Within HSE, antimony replacing nitrogen in w-AlN (charge +2, spin 1, about Cs symmetry, nucleus: Al with 3 N at 1.83 to 1.86 Å and 1 Sb at 2.48 Å, 2.48 Å from the atom with the most spin, mean of 2 alike) (remark: the isotropic part lacks core polarization) is found to have a smallest-magnitude principal component of A(²⁷Al) of -4.93 MHz, an intermediate-magnitude principal value of the ²⁷Al hyperfine tensor of -5.25 MHz and a ²⁷Al principal hyperfine constant A_ii (largest in magnitude) of 12.5 MHz.

A Zn atom (with a share of the trapped electrons; neighbours O at 1.95, 2.02 and 2.02 Å; nearest metal In at 2.55 Å; 4.16 Å from the defect) at interstitial H (charge -1; as a hydroxyl; nearest metals Zn at 2.4 Å, Zn at 2.4 Å, Zn at 2.7 Å, Zn at 2.7 Å and Zn at 3.0 Å) in In-Zn-O in the amorphous phase (In:Zn at. ratio 1:5) was studied in r²SCAN (remark: such values missed their lab check; a learned potential made the glass; it may ionize in a larger cell; metals trap two of the electrons, and in HSE06 such forms are almost never as stable as charge +1; includes a lasting rearrangement of the glass), where its ⁶⁷Zn quadrupole coupling constant (C_Q) equals 21.4 MHz and its electric field gradient asymmetry parameter equals 0.16.

perovskite BaTiO₃ with 1 Ga substituting for Ti and 1 H interstitial per 8 formula units (lowest-energy config. found, stress = 0, SG P1, pseudocubic a ≤ b ≤ c) was studied in r2SCAN+rVV10 (remark: this method missed its lab check; the cell is polar, so this may be a frozen ferroelectric's response), where its ω_soft (E ∥ a) equals 79 cm⁻¹, its soft-mode frequency (E ∥ b) equals 174 cm⁻¹, its soft TO mode frequency for E ∥ c equals 266 cm⁻¹, its soft-mode fraction of the ionic dielectric constant along a equals 0.62, its Δε_soft/ε_ion along b equals 0.19 and its c-axis soft-mode contribution normalized to the c-axis ionic dielectric constant equals 0.16.

A freestanding 0.5-nm-thick (0001)-oriented thin film of trigonal Al₃Cu₂ (#164) (5 atomic layers thick, terminated on each side by Al 0.95 Å above the next Cu plane before relaxation, current in the [1-100] direction at 300 K) was studied in RPBE on rescaled r2SCAN geometries (remark: not checked against measurements), where its Sharvin conductance per unit width equals 6.80 G₀/nm, its ballistic conductance normalised to cross-sectional area equals 1.04 ×10¹⁵ S/m², its ballistic conductance per unit area relative to bulk equals 1.68 and its conductivity relative to bulk at the same constant relaxation time equals 1.71.

Within TASK, an O vacancy with 2 N in place of 2 O beside it near the interface of Al2O3 on Si(001) (0.2 Å into the amorphous Al2O3 from interface 1, the upper (001) face of Si against Al2O3) (remark: one site in one model; includes a wider rearrangement of the stack; its rebonding leaves an atom further out short of a bond; the same calculation in HSE06 missed its lab check) is found to have a thermodynamic transition level ε(+1/-2) relative to the Si valence band maximum of 0.06 eV.

Within optB88-vdW//rev-vdW-DF2, HCOOH* decomposition to COOH* + H* over Rh(211) in the presence of coadsorbed ethylcyclopentadienyl (EtCp) at 1.7 nm⁻² (supercell area of 1.78 nm²) (remark: the same calculation in rev-vdW-DF2 missed its lab check on clean surfaces' barriers) is found to have a forward barrier E_a,fwd, referenced to the adsorbed reactant of 0.23 eV and an activation energy of the reverse reaction from the separately adsorbed products of 0.83 eV.

An ordered monolayer of the amine C4H11N (R-NH2 → RNH2*, R = butyl) on Au(111) (clean surface) was studied in rev-vdW-DF2 (remark: not checked against measurements; without the herringbone reconstruction; a small difference, which magnifies errors; at one density or more, not every molecule is bonded to the surface), where its energy change per molecule added on taking the packing density from 3.92 to 4.58 per nm² (negative if energy is released) equals 0.3 eV and its energy change per molecule added on taking the packing density from 4.58 to 5.49 per nm² (negative if energy is released) equals -1.5 eV.

Within HSE, an O vacancy near the interface of HfO2 on GaN(0001) (4.7 Å into the amorphous HfO2 from interface 2, the N face, (000-1), of GaN against HfO2, at a site bonded to 3 Hf) (remark: one site in one model) is found to have a M_tot (spin) for charge state +1 of 1 Bohr magnetons, a nearest Hf–Hf spacing across the vacancy for q = +1 of 3.58 angstrom and a largest Hirshfeld atomic magnetic moment, on Hf, in charge state +1 of 0.25 Bohr magnetons.

The complex formed by carbon replacing oxygen and chlorine replacing oxygen in monoclinic O₂Zr (#14) (charge +3, on the O site with 3 Zr at 2.05 to 2.16 Å, atom: C with 2 O at 1.44 to 1.53 Å and 5 Zr at 2.44 to 2.83 Å, part of the defect) was studied in r²SCAN, where its ground-state q_Bader(C) equals 0.04 e.

Within optB88-vdW//rev-vdW-DF2, the reaction AlH(CH3)2* → Al(CH3)2* + H* on Al-terminated θ-CuAl2(001) precovered with 2.2 Me-amd per nm² (1.83 nm² cell, Me-amd: N,N'-dimethylacetamidinate) (remark: the same calculation in rev-vdW-DF2 missed its lab check on clean surfaces' barriers; the layer has a lower arrangement that the search missed) is found to have a forward barrier E_a,fwd, referenced to the adsorbed reactant of 0.56 eV, an activation energy of the reverse reaction from the separately adsorbed products of 0.15 eV and a transition-state level on the energy profile, with the gas-phase reactant as zero of -1.59 eV.

a (111)-oriented rock-salt SrO/BaO superlattice (alternating layers 3 and 1 cation planes thick, mechanically free) was studied in r2SCAN+rVV10 (remark: not checked against measurements), where its excess energy relative to 0.75 rock-salt SrO and 0.25 rock-salt BaO equals 33.1 meV per formula unit.

The reaction Ni* + 2 F* + Si(CH3)3(OCH3)(g) → Ni vacancy + NiF(OCH3)(g) + SiF(CH3)3(g) at a top Ni atom (originally bonded to 5 F) on NiF₂(110) surface (1.20 nm² supercell) was studied in HSE06-D3(BJ)//r2SCAN+rVV10 (remark: r2SCAN+rVV10 missed its lab check on which materials etch), where its energy change of the overall reaction per etched atom equals 4.75 eV.